Mo(110)-(2×1)-O with O in threefold hollows at half-monolayer coverage, band of the symmetric C-H stretch of CH3 bonded to N (one mode per cell) at the reacting site after the step SiMe3(NMe2) → SiMe3* + NMe2*, simulation cell of 1.1 nm² | r2SCAN+rVV10 (remark: such values missed their lab check in r2SCAN+rVV10; the product may have lower forms) | harmonic wavenumber 2978 cm-1 | anharmonic wavenumber (Morse estimate) 2839 cm-1 | harmonic wavenumber with D in place of H 2135 cm-1
low-cristobalite SiO2(101) (single-silanol coverage: 4.9 nm⁻²), loss peak (mostly the O-H stretch of hydrogen-bonded OH bonded to Si) in the infrared difference spectrum (after less before, reacting groups only, field normal to the surface, 20 cm-1 line width) of the step O-Hf(OMe)3* → O-HfH(OMe)2* + H2C=O (earlier: Hf(OMe)4 monomer binds at O-H and loses OMe as MeOH), simulation cell of 1.6 nm² | r2SCAN+rVV10 (remark: such values missed their lab check in r2SCAN+rVV10; the product may have lower forms) | harmonic wavenumber 3384 cm-1
(0001) surface of β-Si3N4 bearing 6.0 NH2 and 6.0 NH per square nanometer, band of the Si-N stretch of NH2 bonded to Si (the higher in wavenumber of 2 such; 2 modes per cell) at the reacting site after the step N-H* + Hf(NEtMe)4 → N-Hf(NEtMe)3* + HNEtMe, simulation cell of 1.5 nm² | r2SCAN+rVV10 (remark: such values missed their lab check in r2SCAN+rVV10; the product may have lower forms) | harmonic wavenumber (intensity-weighted mean) 859 cm-1 | harmonic wavenumber with D in place of H 818 cm-1